We ran LAK on r2SCAN geometries on an O atom (bonded to 3 In and 1 Zn; 2.60 Å from the defect) at an O vacancy holding two H (charge +2; as one H on metal and a hydroxyl; the missing O was bonded to 3 In and 1 Zn; nearest metals Zn at 1.9 Å, In at 2.1 Å, In at 2.2 Å, In at 2.4 Å and In at 3.6 Å) in amorphous mixed oxide of indium, gallium and zinc in the atomic proportions 4:1:1 (remark: such values missed their lab check; a learned potential made the glass) and found that its nuclear quadrupole coupling constant C_Q of ¹⁷O is 4.15 MHz.

We ran LAK on r2SCAN+rVV10 geometries on 2H-MoS2 (space group P63/mmc) with V replacing 2% of the Mo atoms (3.7×10²⁰ cm⁻³) (bulk layered crystal, periodic array of neutral dopants, at the undoped r2SCAN+rVV10 lattice, no spin-orbit coupling) (remark: the same calculation in HSE06 missed its lab check) and found that its plasma effective mass of holes (undoped host, rigid bands, same carrier density) is 0.780 m_0 and its bare plasma frequency ω_p of the pristine host under rigid-band p-type doping to the same carrier density is 0.808 eV.

When an O atom (bonded to 2 In and 2 Zn; 2.62 Å from the defect) at an O vacancy (charge 0; the missing O was bonded to 2 In and 1 Ga; nearest metals Ga at 1.4 Å, In at 1.7 Å, In at 2.3 Å, Ga at 3.3 Å and Zn at 3.8 Å) in a-InGaZnO4 at a low density of 4.75 g/cm³ is calculated with r²SCAN (remark: such values missed their lab check; a learned potential made the glass; the sign means little, as η is near 1), the nuclear quadrupole coupling constant C_Q of ¹⁷O is 3.00 MHz and the electric field gradient asymmetry parameter is 0.99.

We ran PBEsol on rescaled r2SCAN geometries on a freestanding (001) thin film (t = 0.43 nm) of TiSi2 [Fddd] (with a the shortest axis and c the longest, 2 atomic layers, 300 K, current along [100]) (remark: not checked against measurements) and found that its conductance per unit width in the ballistic limit is 4.80 G₀/nm, its Sharvin conductance per unit cross section G_Sh/A is 0.876 ×10¹⁵ S/m², its per-area ballistic conductance ratio (G/A)/(G/A)_bulk is 1.30 and its electrical conductivity normalized to the bulk value for the same constant relaxation time is 0.960.

We ran rev-vdW-DF2 on an adlayer of atomic B on Rh(211) (1.07 nm² cell) and found that its φ (coverage 0.9 nm⁻²) is 5.20 eV and its Δq_Bader per adsorbate (mean, negative for electron gain) at 0.9 nm⁻² is 0.22 e.

We ran optB88-vdW//rev-vdW-DF2 on H adatom on Ir(111) precovered with 23.6 B atoms per nm² (1.61 nm² cell) (remark: the same calculation in rev-vdW-DF2 missed its lab check on clean surfaces; the search may have missed a lower arrangement of the layer; the clean surface's cell may differ in width) and found that its change in adsorption energy relative to the clean surface (positive = weaker binding) is -0.22 eV.

We ran LAK + Boltzmann transport with a constant relaxation time on SrAl2H2 [P-3m1] (r2SCAN structure) (remark: the same calculation in r2SCAN missed its lab check on Hall coefficients for a constant mean free path; its Fermi surface is small, so slight doping could change this greatly; the mean Hall coefficient's sign depends on the scattering that is assumed) and found that its weak-field ordinary Hall coefficient at 295 K with the magnetic field along the a axis is -68.4 ×10⁻¹⁰ m³/C, its low-field ordinary Hall coefficient R_H at 295 K for B ∥ c is 216 ×10⁻¹⁰ m³/C and its orientation-averaged normal Hall coefficient at 295 K (low field, negative for n-type conduction) is 26.4 ×10⁻¹⁰ m³/C.

We ran ωB97M-V/SMD//B3LYP-D4 with no outer waters on [Ru(HO2)(OH)(H2O)4]2+ in water (octahedral, triplet, ligand bound by 1 O, protonated at O; ligand, in any protonation state: peroxide) and found that its q_IAO(Ru) is 1.58 e, its total IAO charge on coordinated HO2 is -0.19 e, its hydroxide ligand IAO charge is -0.31 e, its average IAO charge per water ligand is 0.23 e, its IAO charge on the most positive H is 0.459 e and its net spin population (α − β) on Ru is 1.34.

We ran rev-vdW-DF2//r2SCAN+rVV10 on the reaction MoOCl4 → MoOCl3* + Cl* at a full inhibitor layer of butylphosphonic acid (bound by BuPO3H2 → PC4H10O3* + ½ H2; 5.4 per nm²), less one molecule per cell, on clean tungsten (110) surface (1.48 nm² cell) (remark: not checked against measurements; the adsorbed precursor is ionized, so this holds only at about one per cell; the inhibitors move aside, over an unknown barrier; the reference layer relaxed to a lower form) and found that its barrier height measured from the adsorbed state is 1.15 eV.

We ran optB88-vdW on rev-vdW-DF2 geometries on an ordered monolayer of the carboxylic acid C13H10O2 (R-COOH → RCOO* + H*, R = biphenyl-4-yl, H* on a surface anion) on clean (101) facet of anatase-phase TiO2 (remark: this kind of calculation missed its lab check; at one density or more, protons moved, so the layer isn't quite the equation's product) and found that its grafting density giving the lowest per-molecule energy (of 2.58, 3.45 and 5.17) is 3.45 molecules/nm².

When a C atom (bonded to 3 H and C; the highest in binding energy of 3 such) of gaseous di-sec-butylamine (HNsBu2) (isolated molecule) is calculated with PBEsol ΔSCF on r2SCAN+rVV10 geometries, the C 1s XPS binding energy on the vacuum scale with single-line experimental calibration is 290.55 eV and the ΔBE(C 1s) vs. gas-phase CH4 (reference C bonded to 4 H) is -0.29 eV.

We ran CCSD(T)//ωB97X-D3(BJ) on the gas-phase EI fragmentation pathway SnF(OH) + e⁻ → Sn(OH) + F⁺ + 2e⁻ (remark: not checked against measurements) and found that its thermodynamic threshold (T = 0 K) is 22.67 eV.